Calculated properties

LAK on r2SCAN geometries gives a Zn atom (bonded to 4 O; 2.84 Å from the defect) at an O vacancy holding two H (charge 0; as two H on metals; the missing O was bonded to 1 In, 1 Ga and 1 Zn; nearest metals Zn at 2.1 Å, In at 2.1 Å, Zn at 2.7 Å, Ga at 3.0 Å and Ga at 3.1 Å) in a-InGaZnO₄ obtained at a quenching rate of 3 K ps⁻¹ (remark: such values missed their lab check; a learned potential made the glass) a ⁶⁷Zn C_Q of 22.1 MHz.